formula, case, functional, remark, result
amorphous gallium-zinc oxide (2:1 Ga:Zn), "O atom (bonded to 2 Ga and 1 Zn at 1.82 to 1.91 Å), pristine, quenched model 8", r2SCAN meta-GGA, such values missed their lab check; a learned potential made the glass, quadrupole coupling C_Q of ¹⁷O 4.46 MHz; field-gradient asymmetry η 0.46
a-In–Ga–Zn–O with cation ratio In:Ga:Zn = 1:4:1, "O atom (bonded to 1 In and 2 Ga at 1.83 to 2.08 Å), pristine, quenched model 7", HSE06 on r2SCAN geometries, such values missed their lab check; a learned potential made the glass, quadrupole coupling C_Q of ¹⁷O 5.30 MHz
amorphous gallium-zinc oxide (5:1 Ga:Zn), "O atom (bonded to 3 Ga; 3.12 Å from the defect) at an O vacancy holding two H (charge +2; as one H on metal and a hydroxyl; the missing O was bonded to 2 Ga and 1 Zn; nearest metals Ga at 1.8 Å, Ga at 2.1 Å, Zn at 2.5 Å, Ga at 2.9 Å and Ga at 3.1 Å)", LAK on r2SCAN geometries, such values missed their lab check; a learned potential made the glass, quadrupole coupling C_Q of ¹⁷O 4.58 MHz
amorphous indium-gallium oxide (1:2 In:Ga), "O atom (bonded to 1 In and 2 Ga; 3.72 Å from the defect) at interstitial H (charge +1; as a hydroxyl; nearest metals Ga at 2.3 Å, Ga at 2.4 Å, In at 2.8 Å, Ga at 3.0 Å and Ga at 3.0 Å)", LAK on r2SCAN geometries, such values missed their lab check; a learned potential made the glass, quadrupole coupling C_Q of ¹⁷O 4.36 MHz
amorphous In-Ga-Zn oxide (In:Ga:Zn = 3:1:1), "O atom (bonded to 3 In and 1 Ga; 3.08 Å from the defect) at an O vacancy holding one H (charge -1; as H on metal; the missing O was bonded to 4 In; nearest metals In at 2.2 Å, In at 2.3 Å, In at 2.5 Å, In at 2.6 Å and Ga at 3.5 Å)", LAK on r2SCAN geometries, "such values missed their lab check; a learned potential made the glass; it may ionize in a larger cell; metals trap two of the electrons, and in HSE06 such forms are almost never as stable as charge +1", quadrupole coupling C_Q of ¹⁷O -1.64 MHz
amorphous In-Ga-Zn oxide (In:Ga:Zn = 2:3:1), "O atom (bonded to 1 In, 1 Ga and 1 Zn; 3.78 Å from the defect) at an O vacancy holding two H (charge 0; as two H on metals; the missing O was bonded to 2 In and 2 Ga; nearest metals Ga at 2.2 Å, In at 2.3 Å, In at 2.4 Å, Ga at 2.5 Å and In at 3.4 Å)", r2SCAN meta-GGA, such values missed their lab check; a learned potential made the glass, quadrupole coupling C_Q of ¹⁷O 5.10 MHz; field-gradient asymmetry η 0.16
amorphous In-Ga oxide (In:Ga = 1:1), "O atom (bonded to 3 In and 1 Ga at 1.94 to 2.38 Å), defect-free, quenched sample 6", r2SCAN meta-GGA, such values missed their lab check; a learned potential made the glass, quadrupole coupling C_Q of ¹⁷O -2.01 MHz; field-gradient asymmetry η 0.67
amorphous Ga2O3, "O atom (bonded to 3 Ga at 1.88 to 1.90 Å), defect-free, quenched sample 6", HSE06 on r2SCAN geometries, such values missed their lab check; a learned potential made the glass, quadrupole coupling C_Q of ¹⁷O 4.73 MHz
amorphous In-Ga oxide (In:Ga = 2:1), "O atom (bonded to 3 In; 3.33 Å from the defect) at an O vacancy holding two H (charge 0; as two H on metals; the missing O was bonded to 4 In; nearest metals In at 2.2 Å, In at 2.2 Å, In at 2.3 Å, In at 2.4 Å and Ga at 3.7 Å)", HSE06 on r2SCAN geometries, such values missed their lab check; a learned potential made the glass, quadrupole coupling C_Q of ¹⁷O 4.45 MHz
amorphous indium-zinc oxide (2:1 In:Zn), "O atom (bonded to 3 In and 1 Zn at 1.92 to 2.29 Å), pristine, quenched model 4", HSE06 on r2SCAN geometries, such values missed their lab check; a learned potential made the glass, quadrupole coupling C_Q of ¹⁷O 3.47 MHz
amorphous In-Zn oxide (In:Zn = 5:1), "O atom (bonded to 2 In and 1 Zn; 2.85 Å from the defect) at an O vacancy (charge +2; the missing O was bonded to 4 In; nearest metals In at 2.0 Å, In at 2.5 Å, In at 2.9 Å, In at 3.0 Å and Zn at 3.2 Å)", HSE06 on r2SCAN geometries, such values missed their lab check; a learned potential made the glass; includes a lasting rearrangement of the glass, quadrupole coupling C_Q of ¹⁷O 5.38 MHz
amorphous indium-gallium oxide (3:1 In:Ga), "O atom (bonded to 4 In at 2.16 to 2.32 Å), pristine, quenched model 6", r2SCAN meta-GGA, such values missed their lab check; a learned potential made the glass, quadrupole coupling C_Q of ¹⁷O 2.62 MHz; field-gradient asymmetry η 0.51